compound & symmetry & system & method & length of the most stretched B–N bond at 8.1% tensile strain [Å] & length of the most stretched B–N bond at 8.8% tensile strain [Å] \\
\hline
AlN & P63mc & ordered alloy with B on 1 of 6 Al sites, wurtzite structure, neutral Al5BN6 cell of symmetry P31m, in tension along [0001], other stresses relaxed & DFT-r2SCAN & 1.847 & 1.924 \\